La$_2$PdAl$_6$, slab model of the (10-10) surface, about 10 Å thick (on the ordered crystal's own axes), with In for the outermost Al by r²SCAN -> WF 3.34 eV
CdGaSbTe (R3m), Ga-site Sn (Sn$_{Ga}$), 1 in 7 by PBEsol (remark: doubtful) -> energy of substitution 0.72 eV
Mn$_6$Al$_{11}$Tl (Amm2), middle pair by HSE03 (remark: not the ground state) -> electronic DOS in a window of about ±0.4 eV centered on the Fermi energy 0.430 states/eV per atom, near-E$_F$ spin polarization -25.72 %, total spin magnetic moment of the cell 38.11 μB, maximum local spin moment 3.720 μB
TiTa6W5 (Immm) by PBEsol -> computed E$_{gap}$ 0.00 eV
SrCa$_2$WN$_4$ (Pmn2$_1$), Sr-site K (K$_{Sr}$), 1 in 4 by r²SCAN -> lattice parameter a 7.886 Å, lattice constant b 6.379 Å, c 5.637 Å, ⟨d$_{NN}$⟩ (dopant site, 5-fold coordination) 2.831 Å, per-atom volume change ΔV/V$_0$ 1.203 %
LuFe$_2$Si$_2$ (I4/mmm), neutral Fe monovacancy (V$_{Fe}$), 25-atom cell by PBEsol+DMFT -> highest long-lived on-site d-electron moment in the paramagnetic (PM) phase 0.487 μB, maximum instantaneous local moment of a d shell 1.765 μB
Al$_7$As$_5$Sb$_2$ (I-4m2) by HSE06 -> computed largest energy gap near the Fermi level 1.659 eV, computed HOMO-LUMO gap 1.659 eV
Ti$_2$Co$_2$Cu$_2$GaAl (P-4m2), neutral Ti monovacancy (V$_{Ti}$) (site 1 of 2), 32-atom cell, from the pure elements by PET-OMat-S (machine-learned potential) -> formation enthalpy 1.37 eV
(100) Hg$_3$Zn$_2$Te$_5$ surface (I-4m2), 8.9 Å film by PBEsol -> electron affinity 4.06 eV
HfCuAl2 (P4/mmm), V substituting for Hf, 1 in 8 by r²SCAN+D3(BJ) -> electronic DOS in a window of about ±0.4 eV centered on the Fermi energy 0.359 states/eV per atom
BaPtIn2 (P21/m) by PBEsol -> computed E$_{gap}$ 0.00 eV
(100) Nb$_8$In surface (I4/mmm), 19.7 Å film by HSE06 -> computed E$_{gap}$ 0.00 eV
(110) Ba$_8$ZnGa$_2$ surface (C2/m), 5.5 Å film by PBEsol -> computed E$_{gap}$ 0.00 eV
Ba$_2$WInO$_6$ (Fm-3m) by HSE06 (remark: doubtful: the cells may be in different spin or electronic states, so their differences needn't come from the stated change) -> electronic DOS in a window of about ±0.4 eV centered on the Fermi energy 0.541 states/eV per atom
RbTe (Pbam), neutral Te interstitial, 32-atom cell by HSE06 -> computed largest energy gap near the Fermi level 1.691 eV, computed HOMO-LUMO gap 1.691 eV
FeCoGa2 (P4/mmm) by r²SCAN -> lattice parameter a 4.080 Å, c 2.917 Å